Q: What does DFT-PBE give for Ge₃Sn₃P₅N₃ (space group P6̄) (remark: doubtful: the cell and its end members may not have kept one structure)?
A: The energy of mixing from Ge3Sn3N8 and Ge3Sn3P8 in the P-6 structure is 259.1 meV/atom.